Relaxed structures from a DFT study of Mn substituting for Al at the Σ5 (210)[001] symmetric tilt grain boundary in CsCl-type RuAl

They can include metastable forms and reference structures, such as a clean host or a free molecule. Learned potentials proposed many of the starting structures, and made any amorphous part.

A periodic cell (Al101MnRu102, net moment 2.2 μB), relaxed in r2SCAN with the first 36 atoms held:
204
Lattice="8.9491 0 0 0 13.3405 0 0 0 23.1187" pbc="T T T"
Al 1.492 8.792 0.239
Al 4.475 8.792 0.239
Al 7.458 8.792 0.239
Ru 0 10.866 0.193
Ru 2.983 10.866 0.193
Ru 5.966 10.866 0.193
Al 1.492 2.019 0.323
Al 4.475 2.019 0.323
Al 7.458 2.019 0.323
Ru 0 4.009 0.529
Ru 2.983 4.009 0.529
Ru 5.966 4.009 0.529
Al 1.492 5.805 1.626
Al 4.475 5.805 1.626
Al 7.458 5.805 1.626
Al 1.492 12.457 1.63
Al 4.475 12.457 1.63
Al 7.458 12.457 1.63
Ru 0 7.885 1.984
Ru 2.983 7.885 1.984
Ru 5.966 7.885 1.984
Al 1.492 3.628 21.249
Al 4.475 3.628 21.249
Al 7.458 3.628 21.249
Ru 0 8.159 21.508
Ru 2.983 8.159 21.508
Ru 5.966 8.159 21.508
Ru 0 1.497 21.608
Ru 2.983 1.497 21.608
Ru 5.966 1.497 21.608
Al 1.492 12.789 22.153
Al 4.475 12.789 22.153
Al 7.458 12.789 22.153
Ru 1.492 6.187 22.344
Ru 4.475 6.187 22.344
Ru 7.458 6.187 22.344
Ru 5.966 1.168 2.046
Ru 0.001 1.167 2.051
Ru 2.983 1.167 2.051
Al 1.492 3.217 2.717
Al 4.475 3.218 2.715
Al 7.458 3.218 2.715
Al 1.492 9.86 2.742
Al 4.473 9.862 2.739
Al 7.46 9.862 2.739
Ru 0.001 5.164 3.466
Ru 2.983 5.164 3.466
Ru 5.966 5.166 3.465
Ru 0 11.804 3.47
Ru 2.984 11.804 3.47
Ru 5.966 11.797 3.46
Al 1.492 0.494 4.093
Al 4.485 0.497 4.084
Al 7.447 0.497 4.083
Al 1.492 7.202 4.059
Al 4.475 7.201 4.057
Al 7.457 7.201 4.057
Ru 2.985 2.48 4.709
Ru 5.966 2.49 4.707
Ru 8.948 2.48 4.708
Ru 2.986 9.169 4.726
Ru 5.967 9.168 4.721
Ru 8.947 9.169 4.726
Al 4.472 4.455 5.45
Al 1.492 4.455 5.451
Al 7.461 4.454 5.45
Al 1.492 11.104 5.518
Al 4.479 11.109 5.518
Al 7.454 11.108 5.517
Ru 5.966 6.498 6.049
Ru 2.984 6.503 6.052
Ru 8.948 6.503 6.052
Ru 0.009 13.126 6.088
Ru 2.976 13.126 6.088
Ru 5.967 13.131 6.077
Al 1.492 1.817 6.7
Al 4.478 1.816 6.699
Al 7.455 1.817 6.699
Al 1.492 8.489 6.697
Al 4.484 8.481 6.696
Al 7.449 8.481 6.696
Ru 2.985 3.791 7.442
Ru 5.966 3.795 7.438
Ru 8.948 3.791 7.443
Ru 0.008 10.407 7.546
Ru 2.976 10.406 7.547
Ru 5.966 10.394 7.547
Al 1.492 5.823 7.965
Al 4.477 5.822 7.966
Al 7.456 5.822 7.967
Mn 1.492 12.465 8.042
Al 4.472 12.476 8.045
Al 7.461 12.476 8.045
Ru 0.001 1.157 8.714
Ru 2.984 1.157 8.714
Ru 5.966 1.167 8.727
Ru 0.001 7.797 8.801
Ru 2.982 7.798 8.802
Ru 5.966 7.791 8.814
Al 1.492 3.077 9.459
Al 4.483 3.089 9.464
Al 7.45 3.089 9.464
Al 1.491 9.725 9.683
Al 4.473 9.72 9.685
Al 7.46 9.72 9.685
Ru 0.002 5.181 9.944
Ru 2.983 5.181 9.944
Ru 5.967 5.186 9.951
Ru 2.986 11.84 10.053
Ru 5.966 11.841 10.054
Ru 8.947 11.84 10.054
Al 1.492 0.544 10.585
Al 4.474 0.551 10.594
Al 7.46 0.551 10.593
Ru 1.491 7.153 10.785
Ru 4.462 7.154 10.787
Ru 7.47 7.154 10.786
Ru 0 2.474 11.747
Ru 2.983 2.473 11.747
Ru 5.966 2.477 11.753
Al 1.492 4.548 11.796
Al 4.473 4.55 11.798
Al 7.46 4.55 11.798
Al 1.492 11.33 11.888
Al 4.482 11.326 11.894
Al 7.45 11.327 11.894
Ru 2.984 9.337 12.08
Ru 5.966 9.332 12.089
Ru 8.948 9.338 12.081
Al 1.491 0.881 13.185
Al 4.476 0.882 13.19
Al 7.456 0.882 13.19
Al 1.492 7.542 13.185
Al 4.475 7.538 13.187
Al 7.458 7.538 13.186
Ru 0.001 5.46 13.541
Ru 2.983 5.46 13.542
Ru 5.966 5.458 13.542
Ru 2.985 12.174 13.616
Ru 5.966 12.172 13.626
Ru 8.947 12.174 13.615
Al 1.492 3.48 14.294
Al 4.475 3.48 14.294
Al 7.458 3.48 14.294
Al 1.492 10.124 14.276
Al 4.473 10.121 14.277
Al 7.46 10.121 14.277
Ru 0.001 1.543 15.022
Ru 2.982 1.543 15.022
Ru 5.966 1.543 15.024
Ru 0.001 8.176 15.025
Ru 2.983 8.176 15.025
Ru 5.966 8.175 15.025
Al 1.492 6.14 15.616
Al 4.475 6.14 15.617
Al 7.458 6.139 15.616
Al 1.492 12.847 15.656
Al 4.473 12.849 15.661
Al 7.459 12.849 15.66
Ru 0.001 4.172 16.28
Ru 2.984 4.172 16.281
Ru 5.967 4.171 16.281
Ru 0 10.851 16.269
Ru 2.983 10.851 16.269
Ru 5.966 10.85 16.269
Al 1.492 8.881 17.012
Al 4.475 8.881 17.011
Al 7.458 8.881 17.011
Al 1.492 2.231 17.081
Al 4.474 2.23 17.081
Al 7.459 2.231 17.081
Ru 0.001 0.207 17.64
Ru 2.982 0.207 17.64
Ru 5.966 0.207 17.64
Ru 0 6.834 17.611
Ru 2.984 6.834 17.611
Ru 5.967 6.834 17.612
Al 1.492 4.845 18.261
Al 4.475 4.845 18.261
Al 7.458 4.845 18.261
Al 1.492 11.522 18.261
Al 4.475 11.522 18.261
Al 7.458 11.522 18.261
Ru 0 9.544 19
Ru 2.984 9.544 19
Ru 5.967 9.544 19
Ru 0.001 2.942 19.112
Ru 2.984 2.942 19.112
Ru 5.967 2.942 19.112
Al 1.492 7.519 19.526
Al 4.475 7.518 19.526
Al 7.458 7.518 19.526
Al 1.492 0.86 19.598
Al 4.474 0.86 19.598
Al 7.458 0.86 19.598
Ru 0.001 12.173 20.285
Ru 2.983 12.173 20.286
Ru 5.966 12.173 20.286
Ru 0 5.553 20.363
Ru 2.983 5.553 20.363
Ru 5.966 5.553 20.363
Al 1.492 10.257 21.022
Al 4.475 10.257 21.022
Al 7.458 10.257 21.022

A periodic cell (Al101MnRu102, net moment 2 μB), relaxed in r2SCAN with the first 36 atoms held:
204
Lattice="8.9491 0 0 0 13.3405 0 0 0 23.1187" pbc="T T T"
Al 1.492 8.792 0.239
Al 4.475 8.792 0.239
Al 7.458 8.792 0.239
Ru 0 10.866 0.193
Ru 2.983 10.866 0.193
Ru 5.966 10.866 0.193
Al 1.492 2.019 0.323
Al 4.475 2.019 0.323
Al 7.458 2.019 0.323
Ru 0 4.009 0.529
Ru 2.983 4.009 0.529
Ru 5.966 4.009 0.529
Al 1.492 5.805 1.626
Al 4.475 5.805 1.626
Al 7.458 5.805 1.626
Al 1.492 12.457 1.63
Al 4.475 12.457 1.63
Al 7.458 12.457 1.63
Ru 0 7.885 1.984
Ru 2.983 7.885 1.984
Ru 5.966 7.885 1.984
Al 1.492 3.628 21.249
Al 4.475 3.628 21.249
Al 7.458 3.628 21.249
Ru 0 8.159 21.508
Ru 2.983 8.159 21.508
Ru 5.966 8.159 21.508
Ru 0 1.497 21.608
Ru 2.983 1.497 21.608
Ru 5.966 1.497 21.608
Al 1.492 12.789 22.153
Al 4.475 12.789 22.153
Al 7.458 12.789 22.153
Ru 1.492 6.187 22.344
Ru 4.475 6.187 22.344
Ru 7.458 6.187 22.344
Ru 0.001 1.169 2.054
Ru 2.983 1.169 2.054
Ru 5.966 1.166 2.051
Al 1.492 3.22 2.719
Al 4.472 3.219 2.716
Al 7.461 3.219 2.716
Al 1.492 9.858 2.745
Al 4.474 9.861 2.74
Al 7.459 9.861 2.74
Ru 2.986 5.177 3.472
Ru 5.966 5.165 3.463
Ru 8.947 5.176 3.472
Ru 0.001 11.795 3.462
Ru 2.983 11.795 3.462
Ru 5.966 11.798 3.463
Al 4.489 7.208 4.044
Al 7.444 7.208 4.044
Al 1.492 0.495 4.097
Al 4.475 0.492 4.095
Al 7.458 0.492 4.095
Al 1.492 7.204 4.054
Ru 2.987 2.49 4.716
Ru 5.967 2.487 4.705
Ru 8.945 2.49 4.716
Ru -0.001 9.157 4.729
Ru 2.985 9.157 4.729
Ru 5.966 9.172 4.726
Al 1.492 4.45 5.434
Al 4.482 4.458 5.449
Al 7.451 4.458 5.45
Al 1.492 11.107 5.519
Al 4.471 11.105 5.52
Al 7.463 11.105 5.52
Ru 0.012 6.497 6.064
Ru 2.971 6.497 6.065
Ru 5.966 6.507 6.051
Ru 0.001 13.129 6.079
Ru 2.983 13.129 6.078
Ru 5.967 13.121 6.076
Al 1.492 1.809 6.698
Al 4.488 1.8 6.695
Al 7.444 1.801 6.695
Al 1.491 8.499 6.708
Al 4.48 8.496 6.703
Al 7.453 8.495 6.703
Ru 0.015 3.81 7.438
Ru 2.969 3.81 7.439
Ru 5.966 3.791 7.438
Ru 2.984 10.396 7.555
Ru 5.966 10.398 7.556
Ru 8.948 10.396 7.556
Mn 1.492 5.795 7.933
Al 4.481 5.819 7.973
Al 7.452 5.818 7.972
Al 1.492 12.484 8.04
Al 4.474 12.483 8.04
Al 7.459 12.483 8.04
Ru 2.985 1.178 8.721
Ru 5.967 1.166 8.73
Ru 8.948 1.178 8.722
Ru 0.009 7.765 8.787
Ru 2.974 7.766 8.787
Ru 5.966 7.79 8.815
Al 1.492 3.088 9.471
Al 4.48 3.087 9.462
Al 7.453 3.087 9.462
Al 1.492 9.71 9.681
Al 4.47 9.712 9.687
Al 7.463 9.713 9.688
Ru 0 5.176 9.94
Ru 2.985 5.176 9.94
Ru 5.967 5.188 9.96
Ru 0.001 11.843 10.05
Ru 2.983 11.842 10.05
Ru 5.966 11.84 10.05
Al 4.473 0.549 10.593
Al 7.46 0.549 10.593
Al 1.492 0.55 10.589
Ru 1.491 7.156 10.78
Ru 4.461 7.161 10.787
Ru 7.47 7.16 10.788
Ru 2.983 2.473 11.755
Ru 5.966 2.474 11.754
Ru 8.948 2.473 11.756
Al 1.492 4.55 11.797
Al 4.472 4.547 11.801
Al 7.461 4.547 11.801
Al 1.492 11.322 11.884
Al 4.475 11.323 11.884
Al 7.458 11.324 11.884
Ru 0 9.33 12.091
Ru 2.982 9.33 12.09
Ru 5.966 9.332 12.088
Al 1.491 0.88 13.188
Al 4.475 0.879 13.19
Al 7.456 0.879 13.19
Al 1.492 7.536 13.187
Al 4.476 7.536 13.189
Al 7.457 7.536 13.189
Ru 0 5.458 13.543
Ru 2.984 5.458 13.543
Ru 5.966 5.456 13.543
Ru 0 12.171 13.613
Ru 2.983 12.171 13.613
Ru 5.966 12.17 13.615
Al 1.492 3.477 14.293
Al 4.474 3.477 14.295
Al 7.458 3.477 14.295
Al 1.492 10.122 14.276
Al 4.475 10.121 14.275
Al 7.458 10.121 14.275
Ru 0 1.541 15.023
Ru 2.983 1.541 15.023
Ru 5.966 1.541 15.024
Ru 0 8.174 15.027
Ru 2.983 8.174 15.027
Ru 5.966 8.174 15.028
Al 1.492 6.137 15.617
Al 4.475 6.138 15.618
Al 7.458 6.137 15.618
Al 1.491 12.846 15.656
Al 4.474 12.846 15.657
Al 7.458 12.846 15.656
Ru 0.001 4.17 16.282
Ru 2.983 4.17 16.282
Ru 5.967 4.169 16.282
Ru 0 10.849 16.267
Ru 2.983 10.849 16.267
Ru 5.966 10.849 16.267
Al 1.492 8.88 17.011
Al 4.475 8.88 17.012
Al 7.458 8.88 17.012
Al 1.492 2.229 17.081
Al 4.474 2.229 17.082
Al 7.459 2.229 17.082
Ru 0 0.205 17.639
Ru 2.983 0.205 17.639
Ru 5.966 0.206 17.639
Ru 0.001 6.832 17.612
Ru 2.983 6.832 17.612
Ru 5.967 6.832 17.613
Al 1.492 4.843 18.262
Al 4.475 4.843 18.262
Al 7.458 4.843 18.262
Al 1.492 11.521 18.26
Al 4.475 11.521 18.26
Al 7.458 11.521 18.26
Ru 0.001 9.543 18.999
Ru 2.983 9.543 18.999
Ru 5.966 9.543 19
Ru 0.001 2.941 19.112
Ru 2.983 2.941 19.112
Ru 5.967 2.941 19.112
Al 1.492 7.518 19.526
Al 4.475 7.518 19.526
Al 7.458 7.518 19.526
Al 1.492 0.858 19.598
Al 4.475 0.858 19.598
Al 7.458 0.858 19.598
Ru 0 12.173 20.286
Ru 2.983 12.172 20.286
Ru 5.966 12.172 20.285
Ru 0 5.553 20.363
Ru 2.983 5.553 20.363
Ru 5.966 5.552 20.363
Al 1.492 10.256 21.022
Al 4.475 10.256 21.022
Al 7.458 10.256 21.022

A periodic cell (Al101MnRu102, net moment 2.4 μB), relaxed in r2SCAN with the first 36 atoms held:
204
Lattice="8.9491 0 0 0 13.3405 0 0 0 23.1187" pbc="T T T"
Al 1.492 8.792 0.239
Al 4.475 8.792 0.239
Al 7.458 8.792 0.239
Ru 0 10.866 0.193
Ru 2.983 10.866 0.193
Ru 5.966 10.866 0.193
Al 1.492 2.019 0.323
Al 4.475 2.019 0.323
Al 7.458 2.019 0.323
Ru 0 4.009 0.529
Ru 2.983 4.009 0.529
Ru 5.966 4.009 0.529
Al 1.492 5.805 1.626
Al 4.475 5.805 1.626
Al 7.458 5.805 1.626
Al 1.492 12.457 1.63
Al 4.475 12.457 1.63
Al 7.458 12.457 1.63
Ru 0 7.885 1.984
Ru 2.983 7.885 1.984
Ru 5.966 7.885 1.984
Al 1.492 3.628 21.249
Al 4.475 3.628 21.249
Al 7.458 3.628 21.249
Ru 0 8.159 21.508
Ru 2.983 8.159 21.508
Ru 5.966 8.159 21.508
Ru 0 1.497 21.608
Ru 2.983 1.497 21.608
Ru 5.966 1.497 21.608
Al 1.492 12.789 22.153
Al 4.475 12.789 22.153
Al 7.458 12.789 22.153
Ru 1.492 6.187 22.344
Ru 4.475 6.187 22.344
Ru 7.458 6.187 22.344
Ru 0 1.167 2.052
Ru 2.983 1.167 2.052
Ru 5.966 1.167 2.052
Al 1.492 3.218 2.714
Al 4.475 3.218 2.714
Al 7.458 3.218 2.714
Al 1.492 9.86 2.739
Al 4.475 9.86 2.739
Al 7.458 9.86 2.739
Ru 0.001 5.167 3.465
Ru 2.983 5.167 3.466
Ru 5.966 5.167 3.466
Ru 0.001 11.796 3.463
Ru 2.983 11.797 3.464
Ru 5.966 11.796 3.463
Al 1.492 0.492 4.095
Al 4.475 0.492 4.095
Al 7.458 0.492 4.095
Al 1.492 7.202 4.059
Al 4.475 7.202 4.059
Al 7.458 7.202 4.059
Ru 0.001 2.489 4.706
Ru 2.983 2.489 4.706
Ru 5.966 2.489 4.706
Ru 0.001 9.169 4.726
Ru 2.983 9.169 4.726
Ru 5.967 9.169 4.725
Al 1.492 4.459 5.45
Al 4.474 4.459 5.449
Al 7.458 4.459 5.449
Al 1.492 11.109 5.523
Al 4.475 11.108 5.523
Al 7.459 11.108 5.523
Ru -0.001 6.506 6.053
Ru 2.983 6.506 6.053
Ru 5.966 6.505 6.053
Ru 0.001 13.132 6.077
Ru 2.984 13.132 6.077
Ru 5.967 13.131 6.078
Al 1.492 1.817 6.7
Al 4.475 1.817 6.7
Al 7.458 1.817 6.7
Al 1.492 8.492 6.706
Al 4.475 8.493 6.705
Al 7.458 8.493 6.705
Ru 0 3.794 7.437
Ru 2.983 3.794 7.437
Ru 5.966 3.794 7.437
Ru 0.001 10.395 7.555
Ru 2.983 10.395 7.555
Ru 5.966 10.397 7.553
Al 1.492 5.821 7.965
Al 4.474 5.82 7.966
Al 7.458 5.82 7.966
Al 1.492 12.479 8.038
Al 4.473 12.478 8.039
Al 7.46 12.478 8.039
Ru 0 1.162 8.725
Ru 2.983 1.162 8.725
Ru 5.966 1.162 8.724
Ru 2.985 7.784 8.811
Ru 5.966 7.784 8.809
Ru 8.947 7.784 8.812
Al 1.492 3.078 9.459
Al 4.475 3.078 9.458
Al 7.458 3.078 9.458
Al 1.492 9.706 9.69
Al 4.476 9.711 9.684
Al 7.457 9.711 9.685
Ru 0.002 5.175 9.945
Ru 2.982 5.175 9.945
Ru 5.967 5.173 9.945
Ru 5.966 11.838 10.048
Ru 0.004 11.837 10.052
Ru 2.981 11.836 10.052
Al 1.492 0.546 10.593
Al 4.475 0.545 10.593
Al 7.458 0.545 10.593
Ru 1.491 7.144 10.791
Ru 4.478 7.141 10.79
Ru 7.453 7.14 10.79
Ru 0 2.469 11.747
Ru 2.982 2.469 11.747
Ru 5.966 2.476 11.743
Al 1.492 4.544 11.799
Al 4.471 4.545 11.797
Al 7.462 4.544 11.797
Al 1.492 11.317 11.899
Al 4.473 11.326 11.884
Al 7.459 11.326 11.884
Ru 2.984 9.331 12.091
Ru 5.966 9.333 12.08
Ru 8.948 9.332 12.091
Al 1.492 0.883 13.188
Al 4.483 0.892 13.187
Al 7.448 0.892 13.187
Al 1.491 7.546 13.188
Al 4.478 7.536 13.187
Al 7.455 7.536 13.187
Ru 0 5.462 13.544
Ru 2.983 5.462 13.544
Ru 5.966 5.455 13.538
Ru 2.986 12.178 13.621
Ru 5.966 12.177 13.612
Ru 8.946 12.178 13.621
Al 1.492 3.479 14.298
Al 4.474 3.482 14.298
Al 7.459 3.482 14.298
Mn 1.491 10.121 14.283
Al 4.472 10.121 14.268
Al 7.46 10.121 14.268
Ru 2.985 1.543 15.02
Ru 5.966 1.545 15.028
Ru 8.947 1.543 15.019
Ru 0.002 8.179 15.03
Ru 2.981 8.179 15.03
Ru 5.966 8.17 15.026
Al 1.492 6.134 15.617
Al 4.484 6.125 15.618
Al 7.449 6.124 15.618
Al 4.477 12.849 15.656
Al 7.455 12.849 15.656
Al 1.491 12.852 15.651
Ru 0.001 4.169 16.283
Ru 2.983 4.169 16.283
Ru 5.966 4.163 16.286
Ru 0.007 10.848 16.251
Ru 2.976 10.848 16.25
Ru 5.966 10.851 16.268
Al 1.492 8.883 17.011
Al 4.478 8.884 17.01
Al 7.454 8.884 17.01
Al 1.492 2.227 17.082
Al 4.469 2.227 17.085
Al 7.464 2.227 17.085
Ru -0.001 0.196 17.636
Ru 2.983 0.196 17.636
Ru 5.966 0.209 17.637
Ru -0.001 6.838 17.603
Ru 2.985 6.838 17.603
Ru 5.966 6.834 17.612
Al 1.492 4.847 18.261
Al 4.473 4.846 18.263
Al 7.46 4.846 18.263
Al 1.492 11.52 18.261
Al 4.486 11.525 18.273
Al 7.446 11.525 18.273
Ru 2.986 9.547 18.991
Ru 5.966 9.54 19
Ru 8.946 9.547 18.991
Ru 0.001 2.94 19.113
Ru 2.983 2.94 19.114
Ru 5.967 2.942 19.113
Al 1.492 7.521 19.523
Al 4.472 7.518 19.525
Al 7.46 7.518 19.525
Al 1.492 0.857 19.595
Al 4.475 0.858 19.597
Al 7.458 0.858 19.597
Ru 0.001 12.173 20.287
Ru 2.983 12.173 20.287
Ru 5.966 12.174 20.291
Ru 0.001 5.554 20.363
Ru 2.982 5.554 20.363
Ru 5.966 5.553 20.364
Al 1.492 10.253 21.015
Al 4.473 10.255 21.02
Al 7.459 10.255 21.02

A periodic cell (Al101MnRu102, net moment 1.9 μB), relaxed in r2SCAN with the first 36 atoms held:
204
Lattice="8.9491 0 0 0 13.3405 0 0 0 23.1187" pbc="T T T"
Al 1.492 8.792 0.239
Al 4.475 8.792 0.239
Al 7.458 8.792 0.239
Ru 0 10.866 0.193
Ru 2.983 10.866 0.193
Ru 5.966 10.866 0.193
Al 1.492 2.019 0.323
Al 4.475 2.019 0.323
Al 7.458 2.019 0.323
Ru 0 4.009 0.529
Ru 2.983 4.009 0.529
Ru 5.966 4.009 0.529
Al 1.492 5.805 1.626
Al 4.475 5.805 1.626
Al 7.458 5.805 1.626
Al 1.492 12.457 1.63
Al 4.475 12.457 1.63
Al 7.458 12.457 1.63
Ru 0 7.885 1.984
Ru 2.983 7.885 1.984
Ru 5.966 7.885 1.984
Al 1.492 3.628 21.249
Al 4.475 3.628 21.249
Al 7.458 3.628 21.249
Ru 0 8.159 21.508
Ru 2.983 8.159 21.508
Ru 5.966 8.159 21.508
Ru 0 1.497 21.608
Ru 2.983 1.497 21.608
Ru 5.966 1.497 21.608
Al 1.492 12.789 22.153
Al 4.475 12.789 22.153
Al 7.458 12.789 22.153
Ru 1.492 6.187 22.344
Ru 4.475 6.187 22.344
Ru 7.458 6.187 22.344
Ru 0 1.169 2.054
Ru 2.983 1.169 2.053
Ru 5.966 1.169 2.053
Al 1.492 3.22 2.714
Al 4.475 3.22 2.716
Al 7.458 3.22 2.716
Al 1.492 9.861 2.739
Al 4.474 9.862 2.736
Al 7.459 9.862 2.736
Ru 0.001 5.169 3.466
Ru 2.983 5.168 3.466
Ru 5.966 5.169 3.465
Ru 0.001 11.8 3.461
Ru 2.983 11.8 3.461
Ru 5.966 11.801 3.456
Al 1.492 0.493 4.098
Al 4.476 0.494 4.097
Al 7.457 0.494 4.097
Al 1.492 7.205 4.059
Al 4.473 7.204 4.058
Al 7.46 7.204 4.058
Ru 0.001 2.491 4.708
Ru 2.983 2.491 4.708
Ru 5.967 2.492 4.709
Ru 0 9.176 4.726
Ru 2.984 9.176 4.726
Ru 5.966 9.171 4.719
Al 1.492 4.461 5.452
Al 4.474 4.461 5.45
Al 7.458 4.461 5.45
Al 1.492 11.117 5.516
Al 4.486 11.121 5.504
Al 7.447 11.121 5.504
Ru -0.001 6.51 6.054
Ru 2.984 6.51 6.054
Ru 5.966 6.508 6.05
Ru 0 13.132 6.082
Ru 2.984 13.133 6.082
Ru 5.966 13.141 6.081
Al 1.492 1.82 6.703
Al 4.471 1.82 6.702
Al 7.462 1.819 6.702
Al 1.492 8.503 6.699
Al 4.475 8.501 6.693
Al 7.457 8.501 6.693
Ru -0.001 3.796 7.443
Ru 2.984 3.796 7.443
Ru 5.966 3.793 7.44
Ru 5.966 10.403 7.544
Ru -0.001 10.41 7.555
Ru 2.983 10.409 7.555
Al 1.492 5.811 7.963
Al 4.482 5.807 7.963
Al 7.451 5.808 7.963
Al 1.492 12.484 8.045
Al 4.48 12.489 8.04
Al 7.453 12.489 8.04
Ru 0 1.17 8.735
Ru 2.984 1.17 8.735
Ru 5.966 1.177 8.729
Ru 0.002 7.784 8.778
Ru 2.982 7.785 8.778
Ru 5.966 7.788 8.794
Al 1.492 3.095 9.467
Al 4.471 3.098 9.467
Al 7.462 3.098 9.467
Mn 1.491 9.698 9.635
Al 4.457 9.718 9.674
Al 7.476 9.718 9.673
Ru 0.005 5.207 9.957
Ru 2.979 5.206 9.957
Ru 5.967 5.195 9.958
Ru 2.988 11.85 10.046
Ru 8.945 11.85 10.046
Ru 5.966 11.844 10.052
Al 1.492 0.553 10.602
Al 4.483 0.562 10.6
Al 7.45 0.562 10.6
Ru 1.492 7.233 10.763
Ru 4.471 7.19 10.771
Ru 7.459 7.19 10.771
Ru 0 2.478 11.764
Ru 2.982 2.478 11.764
Ru 5.966 2.483 11.767
Al 1.492 4.556 11.803
Al 4.471 4.557 11.8
Al 7.462 4.557 11.8
Al 1.492 11.29 11.866
Al 4.474 11.316 11.885
Al 7.459 11.316 11.884
Ru 0.001 9.304 12.095
Ru 2.982 9.304 12.095
Ru 5.966 9.323 12.105
Al 1.491 0.873 13.193
Al 4.473 0.871 13.193
Al 7.459 0.871 13.193
Al 1.492 7.51 13.199
Al 4.478 7.52 13.19
Al 7.455 7.52 13.191
Ru 5.967 5.448 13.548
Ru 0 5.445 13.555
Ru 2.983 5.445 13.554
Ru 0.005 12.161 13.609
Ru 2.979 12.161 13.608
Ru 5.966 12.162 13.615
Al 1.492 3.466 14.292
Al 4.477 3.466 14.291
Al 7.456 3.466 14.291
Al 1.492 10.111 14.279
Al 4.474 10.115 14.28
Al 7.459 10.116 14.28
Ru 0 1.533 15.027
Ru 2.983 1.533 15.026
Ru 5.966 1.532 15.025
Ru 2.986 8.165 15.029
Ru 5.966 8.167 15.029
Ru 8.947 8.166 15.029
Al 1.492 6.132 15.626
Al 4.477 6.131 15.623
Al 7.456 6.131 15.623
Al 1.492 12.838 15.656
Al 4.473 12.837 15.655
Al 7.459 12.837 15.655
Ru 0 4.162 16.281
Ru 2.984 4.162 16.281
Ru 5.967 4.162 16.282
Ru 0.001 10.844 16.268
Ru 2.983 10.844 16.268
Ru 5.966 10.843 16.27
Al 1.492 8.873 17.011
Al 4.475 8.874 17.013
Al 7.458 8.875 17.013
Al 1.492 2.225 17.084
Al 4.475 2.224 17.084
Al 7.458 2.224 17.084
Ru 0 0.201 17.639
Ru 2.983 0.201 17.639
Ru 5.966 0.201 17.638
Ru 0 6.828 17.615
Ru 2.985 6.828 17.615
Ru 5.967 6.828 17.615
Al 1.492 4.838 18.262
Al 4.475 4.838 18.262
Al 7.458 4.838 18.262
Al 1.492 11.518 18.261
Al 4.474 11.518 18.261
Al 7.458 11.518 18.261
Ru 0.001 9.541 19
Ru 2.983 9.541 19
Ru 5.967 9.541 19
Ru 0.001 2.938 19.114
Ru 2.984 2.938 19.113
Ru 5.967 2.937 19.113
Al 1.492 7.515 19.527
Al 4.475 7.516 19.528
Al 7.458 7.516 19.528
Al 1.492 0.855 19.598
Al 4.475 0.855 19.598
Al 7.458 0.855 19.598
Ru 0.001 12.171 20.286
Ru 2.983 12.171 20.286
Ru 5.967 12.171 20.286
Ru 0 5.551 20.364
Ru 2.983 5.551 20.364
Ru 5.966 5.551 20.364
Al 1.492 10.255 21.022
Al 4.475 10.255 21.022
Al 7.458 10.255 21.022
